First-principles data

Task: estimate the hybrid DFT (HSE06) result for an N atom (bonded to 3 Si at 1.70 to 1.72 Å; 4.7 Å from the defect's centre; 3.7 Å into the amorphous Si4O5N2 from the other interface) at interstitial H (charge -1; 4.2 Å into the amorphous Si4O5N2 from the interface) in a stack of Si₄O₅N₂ layer on the (001) surface of silicon (remark: one small model of the interface).
Answer: q_N (IAO, ground state) -1.18 e

Task: estimate the hybrid DFT (HSE06) result for an N atom (bonded to 2 Si at 1.73 to 1.74 Å and 1 Ga at 1.88 Å; 2.9 Å from the defect's centre; 1.1 Å into the amorphous Si3N4 from the interface at the Ga face (0001) of GaN) at an N dangling bond (backed by two Si and one Ga) (charge -1; 1.3 Å into the amorphous Si3N4 from the interface at the Ga face (0001) of GaN) in a stack of Si₃N₄/GaN system (polar GaN orientations) (remark: one small model of the interface).
Answer: q_N (IAO, ground state) -1.07 e

Task: estimate the hybrid DFT (HSE06) result for an N atom (bonded to 3 Ga at 1.87 to 2.00 Å and 1 Al at 1.94 Å; 3.2 Å from the defect's centre; 1.0 Å into the Al0.25Ga0.75N from the interface at the Ga face (0001) of GaN) at an N vacancy (charge +3; 1.6 Å into the GaN from the interface at the Ga face (0001) of GaN) in a stack of fully strained Al₀.₂₅Ga₀.₇₅N on (0001) GaN (remark: one small model of the interface; the alloy is an ordered stand-in).
Answer: q_N (IAO, ground state) -0.89 e

Q: What does hybrid DFT (HSE06) give for an added N atom (bonded to 2 O at 1.30 to 1.36 Å and 1 Zn at 2.11 Å; 3.5 Å into the amorphous InGaZnO4 from the interface) at N on O's site with added H (charge +5; spin moment 1 μB; 3.7 Å into the amorphous InGaZnO4 from the interface) in a stack of Al₂O₃ on InGaZnO₄ (both amorphous) (remark: one small model of the interface; includes a wider rearrangement of the stack; an unsure alignment; atoms move off their sites)?
A: The q_N (IAO, ground state) is -0.02 e.

Task: estimate the hybrid DFT (HSE06) result for an N atom (bonded to 4 Ga at 1.87 to 1.98 Å; 2.0 Å from the defect's centre; 1.6 Å into the GaN from the interface at the Ga face (0001) of GaN) at a Ga dangling bond (backed by three N) (charge 0; spin moment 1 μB; 0.7 Å into the GaN from the interface at the Ga face (0001) of GaN) in a stack of SiO₂/GaN system (polar GaN orientations) (remark: one small model of the interface).
Answer: q_N (IAO, ground state) -0.88 e

Q: What does hybrid DFT (HSE06) give for an N atom (bonded to 2 N at 1.26 to 1.40 Å with an angle of 120°; 0.7 Å from the defect's centre; 5.8 Å into the GaN from the interface at the Ga face (0001) of GaN) at a Ga vacancy (charge +3; 6.1 Å into the GaN from the interface at the Ga face (0001) of GaN) in a stack of Al2O3 on GaN(0001) (remark: one small model of the interface; the glass has partly ordered; atoms move off their sites)?
A: The q_N (IAO, ground state) is 0.10 e.